DD-RSH-CAM with spin-orbit coupling run on cubic La2Pt2O7 (space group Fd-3m, #227) finished: calculated band gap = 3.08 eV
r2SCAN+rVV10 run on orthorhombic SmInS3 (space group Pnma, #62) finished: shear modulus = 42 GPa, Young's modulus = 109 GPa
the study of adsorption in HSE06 (starting from r2SCAN's structures) run on (102) tetragonal ordered ZnSe0.75S0.25 surface (space group I-42m, #121), slab: large finished: adsorption energy of CO by HSE06 = -0.24 eV
HSE06 hybrid DFT run on orthorhombic BaIn2Te4 (space group Cccm, #66) finished: calculated band gap = 1.66 eV
r2SCAN+rVV10 run on (001) monoclinic IrBi2 surface (space group P2_1/c, #14) finished: work function = 4.37 eV
r2SCAN+U+rVV10 run on orthorhombic potassium tetrafluorocuprate(II) (K2CuF4) (space group Cmce, #64) finished: formation energy = -2.59 eV per atom
r2SCAN meta-GGA run on rhombohedral WSi15N32 (space group R-3, #148) (remark: the magnetic order is undecided) finished: magnetic moment = 0.04 μB per atom
r2SCAN meta-GGA run on tetragonal TlCu4S3 (space group P4/mmm, #123) finished: volume = 17.5 Å³ per atom
r2SCAN meta-GGA run on TiReB (space group P-62m) finished: volume = 12.0 Å³ per atom
r2SCAN meta-GGA run on Ba2YTaO6 (space group I4/m), (110) surface (remark: on (110), next to Ba and O) finished: barrier to splitting adsorbed H2 in r2SCAN = 0.34 eV, barrier to splitting gaseous H2 in r2SCAN = 0.202 eV, energy of H2's fragments side by side in r2SCAN = 0.11 eV, transition-state energy for splitting H2 in r2SCAN = 0.20 eV
r2SCAN meta-GGA run on orthorhombic Rb2MnAs2 (space group Ibam, #72) finished: formation energy = -0.52 eV per atom
the study of adsorption in BEEF-vdW (on RPBE's structures) run on (130) orthorhombic Ti3CuO surface (space group Cmcm, #63) finished: spread of the adsorption energy of H over BEEF-vdW's ensemble = 0.07 eV